Computed values

Compound & Space group & Theory & GaP–AlP mixing energy (F$\bar{4}$3m endmembers as reference) [meV/atom] \\
\hline
AlGaP$_{2}$ & P$\bar{4}$m2, tetragonal & GFN1-xTB (tight binding) & -46.37 \\
AlGa3P4 & P-43m & MS2 & 0.588 \\